At the transition-state theory on r2SCAN+rVV10 level, the reaction Si-Si + HCl → Si-Cl + H-Si of one molecule with one Si-Si bond in amorphous SiO_x (x = 1.5) in a supercell of composition Si₄₄O₆₆ (for a typical Si–Si bond of 2.33 Å, with 3 O and 1 Si neighbors on the attacked atom and 1 O and 3 Si on the leaving atom, whose other bonds make angles of 104°, 108° and 114° with this bond) (remark: not checked against measurements; the glass is a bond-switching model; other bonds change too; no tunnelling or back reaction) shows a log10 of the prefactor in s⁻¹ (including the zero-point term, 900 °C) of 11.7.
According to transition-state theory on RPBE//r2SCAN+rVV10, the ligand transfer F* + SOCl2 → Cl* + SOFCl, which hands Cl to a top Mg atom (originally bonded to 5 F) on MgF₂ (110) (surface unit cell of 1.58 nm²) (remark: r2SCAN+rVV10 missed its lab check on barriers; a lower path may exist; the products lie above the transition state) has a log10 of the rate of crossing the barrier in s⁻¹ (from the gas at 1 Torr, per free site, 150 °C) of -12.1, a log10 of the rate of crossing the barrier in s⁻¹ (from the gas at 1 Torr, per free site, 250 °C) of -9.7 and a log10 of the rate of crossing the barrier in s⁻¹ (from the gas at 1 Torr, per free site, 350 °C) of -8.0.
At the PBEsol ΔSCF on r2SCAN+rVV10 geometries level, a Xe atom (bonded to 2 F) of intact adsorbed XeF2 on bare GaN(10-10) (coverage 1.01 per nm²) (remark: its lab check passed, but had no case like this; at best metastable, as a reacted form is lower; less sure, as electrons probably drifted into a level that the hole pulls down) shows a core-level Xe 3d5/2 binding energy (from the vacuum level of the adsorbate-free surface, calibrated to one measured line) of 675.52 eV.
At the r2SCAN level, an O atom (bonded to 3 Ga; 2.72 Å from the defect) at an O vacancy holding one H (charge -1; as H on metal; the missing O was bonded to 3 Ga; nearest metals Ga at 1.5 Å, Ga at 1.5 Å, Ga at 1.8 Å, Ga at 3.3 Å and Ga at 3.5 Å) in amorphous gallium zinc oxide with an atomic Ga:Zn ratio of 5:1 (remark: not checked against measurements; a learned potential made the glass; metals trap two of the electrons; without the cell's charged background, about 0.2 eV higher per unit of positive charge; with the core hole its sign may differ) shows an initial-state O 1s binding-energy shift (relative to its element's mean in the defect-free film) of -0.24 eV and an initial-state O 1s binding-energy shift (relative to the same atom without the defect) of -0.25 eV.